First-principles data

compound, symmetry, system, functional, result
Rh2ZnAl, Fm-3m, -1% strain applied along the [001] axis, DFT-PBEsol, volume 13.0 Å³ per atom
ordered Cs0.5Rb0.5Br, P-6m2, superlattice period 3 + 3, hybrid DFT (HSE06), theoretical band gap 5.08 eV